{"compound": "O5 Si1 W1", "space_group": "Pm, no. 6", "method": "PBEsol", "volume [Å^3/atom]": 13.5}
{"compound": "Pt1 S2 Se2 Zr1", "system": "sheet", "method": "r2SCAN", "remark": "doubtful", "ionization potential (IP) [eV]": 6.10}
{"compound": "Cd2 Cl6 Zn1", "system": "sheet, in the Mg₂ZnCl₆ lattice", "method": "PBEsol", "ionization potential (IP) [eV]": 7.73}
{"compound": "Al2 Ba1 O12 Pb3 Ta2", "space_group": "I4mm, no. 107", "method": "SevenNet-0 (machine-learned potential)", "remark": "without LO-TO splitting", "highest phonon wavenumber at q = 0 (without LO–TO splitting) [cm⁻¹]": 904}